Li₂USnCl₈ (P1̄, no. 2)
functional: HSE06 hybrid DFT
calculated direct band gap: 2.77 eV

C₃₂H₂₂CuN₈O₄S₄ (P1, no. 1)
functional: HSE06 hybrid DFT
calculated direct band gap: 1.70 eV

TbMoO₄F (P2₁/c, no. 14)
functional: r2SCAN meta-GGA
remark: 4f levels left out
calculated direct band gap: 4.30 eV

BaPdTe (I4₁md, no. 109)
functional: r²SCAN+rVV10
calculated direct band gap: 0.59 eV
calculated band gap including spin-orbit coupling: 0.59 eV